DFT results

PBEsol predicts that MgAlGaO4 (space group Cm) has a maximum phonon frequency at Γ (simulation cell) of 726.8 cm^-1 and an alloy formation enthalpy from the R3m parent compounds MgAl₂O₄ and MgGa₂O₄ of -13.53 meV atom⁻¹.

HSE06 gives Y2Ir6B (space group Fm-3m) a maximum phonon frequency at Γ (simulation cell) of 617.2 cm^-1, a Poisson's ratio νH in the Hill approximation of 0.265, an isotropic aggregate VP of 5.138 km/s, a transverse elastic wave velocity in the polycrystal of 2.907 km/s and a θD from the mean sound velocity of 389.2 K.

SevenNet-0 (machine-learned potential) predicts that Sc₂Mn₃Cd₄ (space group Fmmm) (remark: doubtful: it relaxed to a cell whose proportions differ from the given one's by over 8%) has a maximum phonon frequency at Γ (simulation cell) of 199.6 cm^-1.

PBEsol predicts that BeZn₃S₄ (space group P4̄3m) has a maximum phonon frequency at Γ (simulation cell) of 506.8 cm^-1, a Poisson's ratio νH in the Hill approximation of 0.291, an isotropic aggregate VP of 5.951 km/s, a transverse elastic wave velocity in the polycrystal of 3.233 km/s and a θD from the mean sound velocity of 410.7 K.

PBEsol gives vacancy-ordered double perovskite cesium hexabromostannate(IV) a maximum phonon frequency at Γ (simulation cell) of 205.9 cm^-1.

SevenNet-l3i5+D3(BJ) (machine-learned potential) predicts that Sc₅Bi₃O₄S₈ (space group Imm2) has a maximum phonon frequency at Γ (simulation cell) of 603.6 cm^-1.

PBEsol gives Y₇ScO₁₂ (space group Pm) a maximum phonon frequency at Γ (simulation cell) of 594.1 cm^-1.

PET-OMAD-S (machine-learned potential) gives Sr₂Sn₂SeS₃ (space group Cm) a maximum phonon frequency at Γ (simulation cell) of 232.2 cm^-1 and an alloy formation enthalpy from the Cm parent compounds SrSnS₂ and SrSnSe₂ of -6.564 meV atom⁻¹.

PET-OMat-S (machine-learned potential) predicts that Cd₆Sn₂S₄TeSe₃ (space group Fmm2) has a maximum phonon frequency at Γ (simulation cell) of 201.9 cm^-1 and an alloy formation enthalpy from the Pmm2 parent compounds Cd₃SnS₂Se₂ and Cd₃SnS₂Te₂ of 2.398 meV atom⁻¹.

PET-MAD-S 1.6 (machine-learned potential) gives RbAlSe₂ (space group Ama2) a maximum phonon frequency at Γ (simulation cell) of 456.1 cm^-1.

MACE-MPA-0 (machine-learned potential) predicts that Ru₆Ta₅MoNi₄ (space group Fmm2) has a maximum phonon frequency at Γ (simulation cell) of 197.7 cm^-1 and an alloy formation enthalpy from the P4mm parent compounds Ru₃Mo₃Ni₂ and Ru₃Ta₃Ni₂ of -19.21 meV atom⁻¹.

MACE-MPA-0 (machine-learned potential) predicts that Sn₃SiO₈ (space group P4̄m2) has a maximum phonon frequency at Γ (simulation cell) of 995.0 cm^-1.

PBEsol predicts that Mg12S10TeSe (space group C2) has a maximum phonon frequency at Γ (simulation cell) of 366.5 cm^-1 and an alloy formation enthalpy from the C222 parent compounds Mg₆S₅Se and Mg₆S₅Te of 0.870 meV atom⁻¹.

PET-OMat-S+D3(BJ) (machine-learned potential) predicts that Mg₄BeZnS₄Se₂ (space group Amm2) has a maximum phonon frequency at Γ (simulation cell) of 373.8 cm^-1.

PET-OMat-S (machine-learned potential) predicts that Y₄Au₆SiGe (space group Fmm2) has a maximum phonon frequency at Γ (simulation cell) of 319.7 cm^-1.

MACE-MPA-0 (machine-learned potential) gives Sc₂Co₃CuAu₃ (space group Cm) a maximum phonon frequency at Γ (simulation cell) of 222.2 cm^-1.